Computed values

Crystal & System & Method & Remark & Isotropic hyperfine constant a(²⁹Si) [MHz] & Anisotropic part b of the silicon-29 hyperfine interaction (where A∥ = a + 2b) [MHz] \\
\hline
Si & substitutional In atom next to a substitutional Te atom, charge 0, spin 1/2, about C3v symmetry, nucleus: Si with 4 Si at 2.35 to 2.36 Å, 3.63 Å from the atom with the most spin, mean of 6 alike & PBEsol on HSE06 geometries & the cell is far too small for this state; the isotropic part lacks core polarization & -8.82 & -0.40 \\